Computed values

gaseous Ru(CNMe), name: (methyl isocyanide)ruthenium by binary-encounter-Bethe (BEB) theory on G0W0 levels//ωB97X-D3(BJ) (remark: not checked against measurements) => maximum total electron-impact ionization cross section 17.2 Å², incident electron energy at maximum ionization cross section 66 eV
(101)-oriented alpha-cristobalite SiO2 with 4.9 Q3 Si-OH surface sites per nm², band of the O-H stretch of OH bonded to Hf and Si (one mode per cell) at the reacting site before the step O-HfCl2(OH)* + H2O → O-HfCl(OH)2* + HCl (earlier: HfCl4 binds at O-H and loses Cl as HCl, then H2O replaces the grafted group's Cl with OH, releasing HCl), slab model with a cell area of 1.6 nm² by DFT (PBEsol) => mean length of the bonds involved in the stretch 0.981 Å
monoclinic Ga2O3, lithium-on-gallium substitution next to a hafnium-on-gallium substitution, charge 0, spin 1/2, on the Ga site with 6 O at a mean 2.00 Å and the Ga site with 6 O at a mean 2.00 Å, about C1 symmetry, nucleus: O with 3 Ga at 1.84 to 1.96 Å, 2.99 Å from the atom with the most spin by hybrid DFT (HSE06) => smallest-magnitude principal value of the ¹⁷O hyperfine tensor -0.94 MHz, intermediate-magnitude principal value of the ¹⁷O hyperfine tensor -1.07 MHz, ¹⁷O HFC principal value A_ii (greatest in magnitude) -15.4 MHz, core-polarisation term of the isotropic ¹⁷O HFCC 3.79 MHz
Al2Sc (Fd-3m, cubic), isolated 0.5 nm thick (100) slab, 5 atomic planes, top and bottom surfaces terminated by aluminum by DFT (r2SCAN) => relaxed d_1,2 (top layer = 1) 0.989 Å, relaxed d_2,3 (top layer = 1) 0.869 Å, relaxed d_3,4 (top layer = 1) 0.869 Å
RuAl (Pm-3m, cubic), iodine interstitial migration, I on the Al sublattice in equilibrium, displaced Al ejected, ambient 1 bar HI plus 1 bar H2, dilute-limit, compound formation neglected by PBEsol + harmonic transition-state theory on rescaled r2SCAN geometries and vibrations (remark: not checked against measurements; the lowest interstitial has a host atom off its site, which may take a high barrier to reach; the small cell strains the interstitial, raising its energy; the small cell strains the saddle, raising its energy; reaching this path from the most stable site may cost more) => base-10 logarithm of the permeability in atoms per meter per second at 100 °C -113.6, base-10 logarithm of the permeability in atoms per meter per second at 400 °C -55.3, base-10 logarithm of the permeability in atoms per meter per second at 800 °C -28.2
(Na, Y) co-doped layered hexagonal ZnO with 16.7% Na and 16.7% Y on the cation sites, layers held flat, fully relaxed, single Zn32Na8Y8O48 SQS by HSE06 on r2SCAN+rVV10 geometries (remark: this method missed its lab check) => computed band-gap energy (counting any defect levels) 2.93 eV
rutile GeO2, vacant germanium site next to a silicon-on-germanium substitution, charge -2, spin 1, about C1 symmetry, nucleus: O with 2 Ge at 1.77 to 1.78 Å, 2.91 Å from the atom with the most spin by hybrid DFT (HSE06) => smallest-magnitude principal value of the ¹⁷O hyperfine tensor -1.69 MHz, intermediate-magnitude principal value of the ¹⁷O hyperfine tensor -2.20 MHz, ¹⁷O HFC principal value A_ii (greatest in magnitude) -6.90 MHz, core-polarisation term of the isotropic ¹⁷O HFCC 1.29 MHz
amorphous phase of In-Ga-Zn-O with 1:3:2 cation stoichiometry, In atom (bonded to 6 O; 3.62 Å from the defect) at an O vacancy holding one H (charge -1; as H on metal; the missing O was bonded to 2 Ga and 1 Zn; nearest metals Ga at 1.6 Å, Zn at 1.7 Å, Ga at 1.9 Å, Ga at 2.9 Å and Zn at 3.4 Å) by DFT (r2SCAN) (remark: such values missed their lab check, which had only other elements; a learned potential made the glass; it may ionize in a larger cell; metals trap two of the electrons, and in HSE06 such forms are almost never as stable as charge +1) => quadrupole coupling constant C_Q of ¹¹⁵In 126 MHz, EFG asymmetry parameter η 0.59